{"formula": "Ba3Zn2As4", "sg": "C2/m, No. 12", "xc": "r²SCAN+rVV10, harmonic", "RMS displacement of Zn along one axis at 298 K (r2SCAN) [Å]": 0.108}